First-principles data

Crystal; Space group; System; Method; Result
ordered In0.25Al0.75Sb; Pmm2; under uniaxial strain of +1.6% in the [100] direction; r²SCAN; cell volume per atom 31.0 Å3/atom
SnAgPdHf; F-43m; -; RPA@r2SCAN; enthalpy of formation -0.35 eV/atom
PtPdMg2Sr2Si4; C222; +0.75% (100) biaxial strain; r²SCAN; "cell parameter a 5.988 Å; lattice parameter b 10.89 Å; cell parameter along the c axis 6.059 Å; D_calc 5.360 g/cm3; nearest-neighbor distance averaged over all atoms 2.650 Å; shortest bond length from Mg to its first coordination sphere 2.607 Å"
CsN3; P4/mmm; -; HSE06+BSE; "binding energy of the lowest Q = 0 exciton 2.804 eV; photon energy of the first optically allowed exciton resonance 4.316 eV"